DFT results

With HSE06 ΔSCF on r²SCAN+rVV10 geometries, we obtain for a surface Hf atom (bonded to 6 O, and to N of the adsorbate; 1.1 Å below the adsorbate-free surface's top heavy atom; one of 2 alike) beside the adsorbed product of the step Hf(NMe2)3* → Hf(NMe2)2* + NMe2* (earlier: Hf(NMe2)4 dissociates at its bond to NMe2) on bare (1̄11) surface of monoclinic HfO₂ (areal coverage of 0.76 per square nanometer) (remark: its lab check passed, but had no case like this; its calibration, in a metal, may not carry over; the product may have lower forms; less sure for a transition metal in a compound) a Hf 4f7/2 binding energy (referenced to the vacuum level of the adsorbate-free surface, calibrated to one measured line) of 21.25 eV.